{"compound": "GeF2", "space_group": "P2_13, no. 198", "method": "HSE06 hybrid DFT", "calculated least direct gap [eV]": 5.62}
{"compound": "Eu2Si2O7", "space_group": "C2/m, no. 12", "method": "r2SCAN meta-GGA", "calculated least direct gap [eV]": 0.78}
{"compound": "BiSb", "space_group": "Pnma, no. 62", "method": "HSE06 hybrid DFT", "calculated least direct gap [eV]": 0.18}
{"compound": "YbBrF", "space_group": "P4/nmm", "method": "HSE06 hybrid DFT", "calculated least direct gap [eV]": 3.12}
{"compound": "La2NCl3", "space_group": "Ibam, no. 72", "method": "r2SCANh", "calculated least direct gap [eV]": 4.47, "density [g/cm³]": 4.47, "energy above competing phases [meV/atom]": -87}
{"compound": "Rb3InS3", "space_group": "C2/m, no. 12", "method": "HSE06 hybrid DFT", "calculated least direct gap [eV]": 3.46}
{"compound": "Pb2FeTaO6", "space_group": "Amm2", "method": "r2SCAN+U", "calculated least direct gap [eV]": 2.54}
{"compound": "K2MgH4", "space_group": "I4/mmm, no. 139", "method": "HSE06 hybrid DFT", "calculated least direct gap [eV]": 2.41}